Calculated properties

We ran ωB97M-V//PBE0-D3(BJ) on gaseous Pd(dmap)2 (dmap: 1-dimethylamino-2-propoxo) and found that its ground-state spin multiplicity (2S+1) is 1.